Simulation summary

## the reaction TiI4(g) + 4 SiH2Cl2(g) → TiSi2(s) + 2 SiI2(g) + 8 HCl(g)
optB88-vdW//rev-vdW-DF2 results
remark: this method missed its lab check, putting depositions too far uphill
electronic reaction energy: 9.39 eV
reaction free energy with each gas at 1 bar (200 °C): 6.05 eV
reaction free energy with each gas at 1 bar (300 °C): 5.40 eV
reaction free energy with each gas at 1 bar (400 °C): 4.75 eV